WTaNbAl9 [Fmm2]; HSE06; electronic DOS in a window of about ±0.4 eV centered on the Fermi energy: 0.261 states/eV per atom
HfZrN [Cmmm]; HSE06; lowest zone-center optical phonon frequency (negative if imaginary): 36.26 cm⁻¹
ilmenite-type ZnSnO3 [R-3], uniaxially strained by +2.4% along [0001]; r2SCAN; lowest zone-center optical phonon frequency (negative if imaginary): 111.8 cm⁻¹
Mn2AlSi [Immm]; LDA; electronic DOS in a window of about ±0.4 eV centered on the Fermi energy: 0.740 states/eV per atom; spin polarization around the Fermi energy: -34.93 %; largest local spin magnetic moment μ_spin: 1.811 Bohr magnetons
Ti3Mo3Ge2Si [P-62m], uniaxially strained by +1% along [0001]; HSE06; computed band gap: 0.00 eV
SrPd2Pt2Ag [Imm2]; PET-OMAD-S (machine-learned potential); B_0: 135 GPa
In4AlGaAs4Sb2 [P1]; PBEsol+D3(BJ) (remark: doubtful: it includes the strain energy of another functional's geometry); ΔE_mix vs. Cm In2AlAs2Sb and Cm In2GaAs2Sb: 0.077 meV/atom
La6AsP3Se2 [C2], +2.4% biaxial strain in the (100) plane; HISS+SOC; volume per atom: 28.8 Å^3/atom